crystal & space group & system & method & remark & result \\
\hline
4H-SiC & - & diffusion of interstitial Zr, q = 0, unpaired electrons: 2 & r2SCAN & If the spin changes on the way, to 0 unpaired electrons, the barrier in r2SCAN could be as low as 1.45 eV; If the spin changes on the way, to 0 unpaired electrons, the barrier in HSE06 could be as low as 1.50 eV; this method missed its lab check & migration barrier in the (0 0 1) plane 1.93 eV \\
HfO2 & P21/c & In migration by the interstitial mechanism, monoclinic, charge +1 & HSE06 & - & migration barrier in the (1 0 0) plane 2.13 eV \\